## In1 N4 Sc1 Y2 (P4mm, tetragonal)
DFT-LDA results
remark: doubtful: it includes the strain energy of another functional's geometry
formation enthalpy: -1.58 eV per atom

## Ge1 Hg2 P4 Sn1 (I-4, tetragonal)
HSE results
formation enthalpy: -0.03 eV per atom

## Ca1 Mg1 O6 Pt2 (R3, rhombohedral)
HSE results
theoretical band gap: 2.50 eV

## Ga1 La4 Mg3 (R-3m, rhombohedral), +1.5% uniaxial strain along [1-100]
MACE-MPA-0 (machine-learned potential) results
average volume per atom: 30.0 Å³ per atom